Computed values

At the r2SCAN level, a Zn atom (bonded to 4 O; 3.61 Å from the defect) at an O vacancy (charge +2; the missing O was bonded to 1 In and 2 Ga; nearest metals Ga at 1.6 Å, Ga at 2.1 Å, In at 2.3 Å, In at 3.3 Å and Zn at 3.6 Å) in a-InGaZnO4 (cooling rate 270 K/ps) (remark: such values missed their lab check; a learned potential made the glass; includes a lasting rearrangement of the glass) shows a ⁶⁷Zn quadrupolar coupling constant C_Q of 20.3 MHz and an EFG asymmetry parameter η of 0.32.